Q: What does rev-vdW-DF2 give for the band of the skeletal bend at C bonded to three C and N (mixed with the skeletal bend at Mo bonded to three N and O; rock of CH3 bonded to C; the 2nd highest in wavenumber of 3 such; one mode per cell) at the reacting site after the step O-H* + Mo(NtBu)2(NMe2)2 → O-Mo(NtBu)2(NMe2)* + HNMe2 on alpha-cristobalite SiO2 (101) surface carrying 4.9 × 10¹⁴ single silanols/cm² (cell area 1.6 nm²) (remark: such values missed their lab check in r2SCAN+rVV10; the product may have lower forms)?
A: The ω_harm is 454 cm-1.

Q: What does PBEsol give for the band of the symmetric N-H stretch of NH2 bonded to Si (one mode per cell) at the reacting site after the step NH3(g) → NH2* + H* (at the two atoms of one dimer (bare Si and bare Si)) on clean Si(001)-2×1 (2.4 nm² cell) (remark: the product may have lower forms)?
A: The ω_harm is 3430 cm-1.